Computed values

C8H8N2S2 in P2_1/c, #14 / r2SCAN+rVV10 / splitting of the top two valence bands: 0.00 eV
Fr2RbIrF6 in Fm-3m / r²SCAN / splitting of the top two valence bands: 0.00 eV
YPS in Pnma / r²SCAN / splitting of the top two valence bands: 0.00 eV
CsClF4 in I4/mcm, #140 / r²SCAN / splitting of the top two valence bands: 0.00 eV
Mg31ZnO32 in Pm-3m, #221 / r²SCAN / splitting of the top two valence bands: 0.00 eV
CsYZnCl6 in P312, #149 / r2SCAN+rVV10 / splitting of the top two valence bands: 0.00 eV
Na2RhF5 in Cmcm, #63 / r²SCAN / splitting of the top two valence bands: 0.00 eV
ZrS2 in P6_3/mmc, #194 / r2SCAN+rVV10 / splitting of the top two valence bands: 0.36 eV
K3SeF7 in P4/mbm, #127 / r²SCAN / splitting of the top two valence bands: 0.00 eV
Cs4SrU3O12 in Im-3m, #229 / r²SCAN / splitting of the top two valence bands: 0.00 eV
ThRhSb in F-43m, #216 / r2SCAN+rVV10 / splitting of the top two valence bands: 0.00 eV
LiTaOsSn in F-43m, #216 / r²SCAN / splitting of the top two valence bands: 0.00 eV
Na2SiH6 in Fm-3m, #225 / r²SCAN / splitting of the top two valence bands: 2.03 eV
CaBeAsF in P4/nmm / r²SCAN / splitting of the top two valence bands: 0.00 eV
C6H6O7 in P2_12_12_1, #19 / r2SCAN+rVV10 / splitting of the top two valence bands: 0.00 eV
C7H15N3O5 in P2_1, #4 / r2SCAN+rVV10 / splitting of the top two valence bands: 0.00 eV
BaLa2GeN4 in Cmcm / r²SCAN / splitting of the top two valence bands: 0.00 eV
Cs6SrBr8 in R-3, #148 / r2SCAN+rVV10 / splitting of the top two valence bands: 0.00 eV
CsRbSe5 in Cm / r2SCAN+rVV10 / splitting of the top two valence bands: 0.68 eV
NaTi2V3O12 in R-3c, #167 / r²SCAN / splitting of the top two valence bands: 0.08 eV
Cu2InVS4 in Ama2, #40 / r²SCAN / splitting of the top two valence bands: 0.01 eV
Ga2O3 in R-3, #148 / r²SCAN / splitting of the top two valence bands: 0.02 eV
RbAlP2O7 in P-1 / r²SCAN / splitting of the top two valence bands: 0.09 eV
LiCoC4O4 in P-43m, #215 / r²SCAN / splitting of the top two valence bands: 0.00 eV